## MgAgPdZn [Pmmm]
PBEsol results
remark: doubtful: the cell and its end members may not have kept one structure
mixing enthalpy with respect to P4/mmm MgAg2Zn and P4/mmm MgPd2Zn: 21.35 meV/atom